Within optB88-vdW//rev-vdW-DF2, SiH2F adsorbed on the Si-terminated NiSi2(111) surface (remark: the same calculation in rev-vdW-DF2 missed its lab check) is found to have a formation energy (against HF(g), SiH4(g) and H2(g)) of -1.82 eV.
Tetrakis(dimethylamido)molybdenum adsorbed on a full inhibitor layer of (dimethylamino)trimethylsilane (bound by SiMe3(NMe2) + H* → SiC3H9* + C2H7N; 2.8 per nm²) on OH-terminated amorphous SiO2 (4.1 OH nm⁻²) (A = 1.45 nm² per cell) was studied in r2SCAN+rVV10 (remark: not checked against measurements; one patch of a glass that a learned potential made; the slab has a lower form), where its molecular adsorption energy (negative if bound) equals -0.50 eV.
fluorine substituting for oxygen in amorphous InGaZnO4 with a low density of 5.24 g/cm³ (O site originally coordinated by two Zn at 2.02 and 2.04 Å and two In at 2.22 and 2.23 Å) was studied in DD-PBE0 (remark: a learned potential made the glass; not checked against measurements; one site in one model), where its reaction energy of filling the O vacancy (negative if favourable) (from ½F2, charge 0 when empty and +1 when filled, Fermi level at the conduction band minimum) equals -4.35 eV and its reaction energy of filling the O vacancy (negative if favourable) (from ½F2, charge +2 when empty and +1 when filled, Fermi level at the conduction band minimum) equals -5.61 eV.
gaseous BH3(OH2)⁺ (doublet, cation of: aquatrihydridoboron) was studied in ωB97X-D3(BJ), where its shortest B-H distance (center to ligand) equals 1.176 Å, its longest B-H distance (center to ligand) equals 1.272 Å, its B-O distance equals 1.489 Å, its smallest H-B-H angle equals 63 degrees, its largest H-B-H angle equals 123 degrees and its smallest H-B-O angle equals 111 degrees.
Within HSE06 on r2SCAN geometries, an O atom (neighbours Zn at 1.91 Å (which has 4 O), Zn at 2.00 Å (4 O), In at 2.15 Å (5 O), In at 2.27 Å (4 O); 2.49 Å from the defect) at an O vacancy holding one H (charge 0; as H on metal; the missing O was bonded to 1 In and 3 Zn; nearest metals In at 1.9 Å, Zn at 1.9 Å, In at 2.4 Å, In at 2.6 Å and Zn at 3.2 Å) in amorphous indium-zinc oxide (1:2 In:Zn) (remark: not checked against measurements; a learned potential made the glass; it may ionize in a larger cell; this form is never the stable one in HSE06) is found to have an isotropic ¹⁷O hyperfine coupling of -70.6 MHz, a principal ¹⁷O hyperfine value (smallest in size) of -56.1 MHz, a principal ¹⁷O hyperfine value (middle in size) of -56.3 MHz and a principal ¹⁷O hyperfine value (largest in size) of -99.3 MHz.
A Cl atom (bonded to Al; accepting an H bond from N) of intact adsorbed AlMe2Cl on Si(100)-(2×1), with one NH2 and one H on each dimer, and every NH2 on the same side of the row (coverage 0.85 per nm²) was studied in HSE06 ΔSCF on r2SCAN+rVV10 geometries (remark: not checked against measurements), where its core-level Cl 2p3/2 binding-energy shift (relative to Cl bonded to Al in gaseous AlMe2Cl) equals -2.61 eV.
TiO2 in the rutile structure (epitaxial (001) film, 50% of the misfit to SnO2 accommodated elastically, space group I-4, undistorted rutile axes with a ≤ b) was studied in GGA-PBEsol (remark: not checked against measurements), where its lattice constant a equals 4.681 Å, its lattice constant b equals 4.681 Å, its lattice constant c equals 2.912 Å and its volume per formula unit equals 31.90 Å³.
Substitutional fluorine in gold (Au) [Fm-3m] was studied in r²SCAN, where its relaxation volume (216-site supercell) equals -6.0 Å³, its distance from the defect atom to the nearest Au atom equals 2.88 Å and its Bader charge of the F defect atom equals -0.70 e.
the gas-phase protolysis Ni(CH2CHCH2)Cp + HI → Ni(CH2CHCH2)I + CpH was studied in r2SCAN-D4//ωB97X-D3(BJ) (remark: the same calculation in ωB97M-V missed its lab check on activation energies; the saddle lies below the separated products), where its activation enthalpy at 298 K (from separated reactants, singlet path) equals 13.5 kJ/mol.
the gas-phase dissociative ionization e⁻ + HfCp2F → HfCp2 + F⁺ + 2 e⁻ was studied in PBE0-D3(BJ)//ωB97X-D3(BJ) (remark: not checked against measurements; a ground state's spin is unsure), where its thermochemical threshold energy at 0 K equals 24.08 eV.
Within rev-vdW-DF2, the reaction SiClI2* → SiClI* + I* on Si-terminated C54-TiSi2(111) (remark: not checked against measurements) is found to have a reaction energy (each species adsorbed separately) of -0.17 eV.
Within ωB97M-V//ωB97X-D3(BJ), the gas-phase dissociation Cu(NH2)(acac)⁺ → Cu(acac)⁺ + NH2 (acac: acetylacetonato) (remark: not checked against measurements; a ground state's spin is unsure; spin-contaminated) is found to have a dissociation energy at 0 K of 2.11 eV.
single Mn atom on suspended single-layer 1H-NbS2 with one V_S in the top face was studied in rev-vdW-DF2 (remark: not checked against measurements; assumes that the spin changes freely), where its barrier to pass through the sheet from where it lands (from above) equals 1.71 eV and its barrier to pass through the sheet from where it lands (from below) equals 2.10 eV.
Within ωB97X-D3(BJ), the gas-phase abstraction Ir(EtCp)(chd) + OH → Ir(cyclo[C(CHCH3)CHCHCHCH])(chd) + H2O (chd: 1,3-cyclohexadiene) is found to have a Hirshfeld charge on the Ir in the first product of 0.16 e, a O-H distance (new bond in the second product) of 0.96 Å, a O-H Mayer bond order (new bond in the second product) of 1.00 and a Hirshfeld charge on the O in the second product of -0.33 e.
Within DD-r2SCAN, zirconium replacing scandium in cubic scandia (ground-state configuration in each charge state) (remark: not checked against measurements) is found to have a transition level above valence band (+1/-1) of 5.84 eV, a pressure coefficient of the transition level's height above the valence band (+1/-1) of 14 meV/GPa and a pressure coefficient of the transition level's depth below the conduction band (+1/-1) of -6 meV/GPa.
Within HSE, O interstitial in amorphous In-Ga-Zn-O (In:Ga:Zn = 5:1:6) (at a site where it rests at charge 0 as a peroxide ion, with O bonded to In at 2.20 Å, In at 2.28 Å, In at 2.55 Å, and O bonded to In at 2.23 Å, In at 2.28 Å, Zn at 2.40 Å) (remark: a learned potential made the glass; not checked against measurements, and a related check on crystals missed; the RPA puts such levels lower in energy; one site in one model; includes a lasting rearrangement of the glass) is found to have a transition level below conduction band (0/-2) of 0.70 eV.
Within HSE, F on C's site in C [Fd-3m] (in its lowest form at each charge) is found to have a relaxation volume (charge 0) of 6.9 Å³, a slope of the formation energy with tensile biaxial strain in the (001) plane (charge 0) of -358 meV/%, a slope of the formation energy with tensile strain under uniaxial stress along [110] (charge 0, minimum over orientations) of -206 meV/% and a slope of the formation energy with tensile strain under uniaxial stress along [110] (charge 0, maximum over orientations) of -148 meV/%.
A chlorine interstitial in ferroelectric lithium tantalate [R3c] was studied in DD-RSH-CAM (remark: a lower state may be missing; an unsure finite-size correction; the guest may have taken a host atom's site; this method missed its lab check), where its transition level above valence band (+5/+3) equals 1.79 eV and its transition level below conduction band (+5/+3) equals 4.83 eV.
Carbon replacing oxygen paired with magnesium replacing gallium in beta-gallium(III) oxide [C2/m] (ground-state configuration in each charge state) was studied in HSE (remark: the pair may not be bound; not checked against measurements), where its relaxation volume (charge -1, Fermi level at the valence band top) equals 8.9 Å³, its relaxation volume (charge -1, Fermi level at the conduction band bottom) equals 1.5 Å³, its slope of the formation energy with tensile biaxial strain in the (001) plane (charge -1, Fermi level at the valence band top) equals -308 meV/% and its slope of the formation energy with tensile strain under uniaxial stress along [100] (charge -1, Fermi level at the valence band top) equals -136 meV/%.
a free pair of neutral carbon and cesium atoms (lowest-energy electronic state found) was studied in scalar-relativistic r2SCAN, where its energy of the next electron configuration found above the lowest (0.9 Å apart) equals 0.66 eV, its energy of the next electron configuration found above the lowest (1 Å apart) equals 0.39 eV, its energy of the next electron configuration found above the lowest (1.1 Å apart) equals 0.88 eV, its energy of the next electron configuration found above the lowest (1.8 Å apart) equals 0.56 eV and its energy of the next electron configuration found above the lowest (2 Å apart) equals 0.25 eV.
Nitrogen replacing oxygen in yttrium aluminum garnet (Y3Al5O12) (atoms exchanged with reservoirs of the pure elements) was studied in rev-vdW-DF2 with HSE06 band edges (remark: not checked against measurements), where its formation energy with Fermi level in mid gap equals 5.25 eV and its most stable charge with Fermi level in mid gap equals -1 e.
An ordered monolayer of the carboxylic acid C3H6O2 (R-COOH → RCOO* + ½ H2, R = ethyl) on clean cobalt (0001) surface was studied in r2SCAN+rVV10 on rev-vdW-DF2 geometries (remark: this kind of calculation missed its lab check), where its packing density with the lowest energy per molecule (out of 3.81, 4.76 and 5.44) equals 4.76 molecules/nm².
Within r2SCAN+rVV10, HfCp(NMe2)3 adsorbed on bare α-MoO3(010) (not dissociated, surface concentration 0.77E14 cm-2) (remark: the gap nearly closes, so it's sensitive to the cell and method) is found to have a net Bader charge on the adsorbate of 0.97 e, a vacuum level shift on adsorption of -2.21 eV and a magnitude of the adsorbate's Hirshfeld spin moment of 0.99 μB.
The initial uptake of dichlorobis(cyclopentadienyl)hafnium with no inhibitor on amorphous MoO3 slab model of molybdenum native oxide with 4.1 OH/nm² compared to an amorphous SiO2 slab with 4.1 OH/nm² (precursor partial pressure 10 Pa) was studied in transition-state theory on optB88-vdW//r2SCAN+rVV10 (no better than guessing on published processes) (remark: r2SCAN+rVV10 missed its lab check on sticking probabilities; first steps on ideal surfaces, not a film's selectivity; one patch of a glass that a learned potential made; the limits are for a further step that takes 1 s or no time; the reference surface relaxed to a lower form; the slab has a lower form; this approach missed its lab check on selectivity; uptake on SiO2 may be too low; uptake on oxidised Mo is rough), where its lower limit of log10 of the uptake rate on oxidised Mo over that on SiO2 (150 °C) equals 0.0 and its upper limit of log10 of the uptake rate on oxidised Mo over that on SiO2 (150 °C) equals 1.1.